First-principles data

According to rev-vdW-DF2//r²SCAN+rVV10, the reaction PH2C(CH3)3(g) → PH2* + C(CH3)3* (dissociative adsorption) at two bonded surface atoms (bare Si and bare Si) on otherwise hydrogen-covered silicon (110) surface (1.25 nm² cell) (remark: not checked against measurements) has a reaction energy (from the separated reactants to the product) of -1.81 eV.
According to HSE06 on r²SCAN geometries, an O atom (bonded to 1 Ga and 2 Zn; 2.86 Å from the defect) at an O vacancy holding two H (charge 0; as two H on metals; the missing O was bonded to 2 In and 2 Zn; nearest metals Zn at 1.8 Å, In at 2.2 Å, In at 2.4 Å, Zn at 3.0 Å and Ga at 3.4 Å) in amorphous In-Ga-Zn oxide (In:Ga:Zn = 1:1:2) (remark: such values missed their lab check; a learned potential made the glass) has a quadrupole coupling C_Q of ¹⁷O of 5.30 MHz.
According to RPBE//rev-vdW-DF2, the reaction Ir(CH2CHCH)(CO)3* → Ir(CO)3* + CH2CHCH* on Ir(111) (remark: this method puts whole depositions too far uphill) has a reaction energy (each species adsorbed separately) of -0.81 eV.
According to ωB97M-V/SMD//B3LYP-D4, the reaction of the H2PO4⁻ anion with Zr(OH)3–OZr(OH)3 (model compound for ZrO2) that cleaves the Zr–O linkage in water (3 further explicit waters, etchant at 1 mol/L, a path on which the metal first binds the new group) (remark: this method missed its lab check; includes the metal's uptake of water; the metal may hold too few waters; forms with a further bridge, which can be much lower, were left out) has an electronic energy of the third intermediate relative to the separated reactants (with the bond whole and a new group other than water on the metal) of -200.9 kJ/mol, an electronic energy of the fourth transition state relative to the separated reactants (Zr-O breaks) of -150.5 kJ/mol and an electronic energy of the product complex relative to the separated reactants of -154.9 kJ/mol.
According to RPBE//rev-vdW-DF2, Cu(acac)2 adsorbed on Al-terminated θ-CuAl2(001) precovered with 1.6 acac per nm² (1.83 nm² cell, acac: acetylacetonate) (remark: the same calculation in rev-vdW-DF2 missed its lab check on clean surfaces; the surface itself rearranges; the layer rearranges into a higher form than its reference, and a lower one may exist; it may split as it lands) has an adsorption energy (negative if bound) of -0.71 eV.
At the TASK on r²SCAN geometries level, SiC (polytype 3C, space group F-43m, dopant B, C-site dopant occupancy 6.25%, concentration 3.0×10²¹ cm⁻³) (periodic array of neutral dopants, at the undoped r2SCAN lattice, no spin-orbit coupling) (remark: not checked against measurements) shows a shift of the valence band edge on doping (aligned at the host's cores) of 0.494 eV, a spectral weight kept by the valence band edge of 74 %, a share of the valence band edge on B of 17 %, a shift of the conduction band edge on doping (aligned at the host's cores) of 0.138 eV, a spectral weight kept by the conduction band edge of 99 % and a share of the conduction band edge on B of 2.0 %.
At the hybrid DFT (HSE06) level, Ga_Sn defect in a free-standing 1T-SnSe2 monolayer (remark: a further charge may be stable) shows a highest stable charge of 2 e and a lowest stable charge of -1 e.
At the transition-state theory on optB88-vdW//r²SCAN+rVV10 level, the reaction O-[C3H9Si]* + Hf(MeCp)2Me(OMe) → O-Hf(MeCp)2(OMe)* + [C3H9Si]Me (Hf(MeCp)2Me(OMe) = methoxo(methyl)bis(methylcyclopentadienyl)hafnium) at a full inhibitor layer of (dimethylamino)trimethylsilane (bound by SiMe3(NMe2) + H* → SiC3H9* + C2H7N; 2.5 per nm²) on a-HfO2 (6.7 OH/nm²) (1.19 nm² cell, gas at 10 Pa) (remark: not checked against measurements; a higher saddle may lie on the way; a spectator ligand has slipped on or left its metal; an unconfirmed saddle; one patch of a glass that a learned potential made; with estimated vibrations) shows a log10 of the net rate per site in s⁻¹, ignoring competing reactions (150 °C) of -34.4, a log10 of the net rate per site in s⁻¹, ignoring competing reactions (250 °C) of -28.6 and a log10 of the net rate per site in s⁻¹, ignoring competing reactions (350 °C) of -24.6.
According to r²SCAN ΔSCF on r²SCAN+rVV10 geometries, a Cl atom (bonded to Hf) of intact adsorbed HfCl4 on clean Cu(111) (coverage 1.14 per nm²) (remark: its lab check passed, but had no case like this) has a core-level Cl 2p3/2 binding energy (from the Fermi level, calibrated to one measured line) of 198.46 eV.
At the r²SCAN+rVV10 level, the reaction Si-H + H2 → Si-H + H2 of one molecule with one Si-H bond in a-Si:H (10% H, H12Si108 cell) (at one 1.5 Å bond picked as typical, with the attacked Si bonded to H at 1.50, Si at 2.38, Si at 2.39 and Si at 2.41 Å, and the leaving H to 1 Si) (remark: this method missed its lab check on reaction energies; a learned potential made the glass; some cells of the glass have a lower form; an exchange, so it measures only a rearrangement of the glass) shows a reaction energy (from the free gas and the empty glass, with the by-product removed to the gas, negative if favourable) of 0.00 eV.
According to harmonic transition-state theory on RPBE//rev-vdW-DF2, the reaction CH3CH* → CH2CH* + H* on Si-terminated NbSi2(10-12) has a log10 of the forward rate constant in s⁻¹ (200 °C) of 7.2, a log10 of the forward rate constant in s⁻¹ (300 °C) of 8.1, a log10 of the forward rate constant in s⁻¹ (400 °C) of 8.8 and a log10 of the backward rate constant in s⁻¹ (300 °C, per site at unit coverages) of 7.6.
According to PBEsol on HSE06 geometries, the H-H pair (H_i–H_i) in h-boron nitride (at the measured lattice, charge -1, spin 1/2, about C2h symmetry, nucleus: N with 3 B at 1.44 to 1.45 Å, 3.49 Å from the atom with the most spin, mean of 2 alike) (remark: this charge is never the stable one) has an isotropic ¹⁴N hyperfine coupling a of -0.08 MHz, an axial ¹⁴N hyperfine coupling b (A∥ = a + 2b) of 0.31 MHz, a quadrupole coupling eQVzz/h of ¹⁴N of 0.11 MHz and a net spin on the atom (in its Voronoi cell) of 0.006 electrons.